Compound; Case; Functional; Remark; Unrelaxed charge transition level (0 → -1, initial-state geometry) with respect to the valence band top of Si [eV]; E_rel (q: 0 → -1, after the vertical transition) [eV]; Configuration-coordinate difference ΔQ between the 0 and -1 charge states [amu^½ Å]
interstitial H in the HfO₂/Si(001) interface region; 0.7 Å into the amorphous HfO2 from interface 1, the upper (001) face of Si against HfO2, bonded to 1 O at charge +1, bonded to 1 Hf + 1 Si at charge -1; HSE06; "one site in one model; a metastable level; its rebonding leaves an atom further out short of a bond; this method missed its lab check; includes rebonding"; 1.03; 0.99; 8.4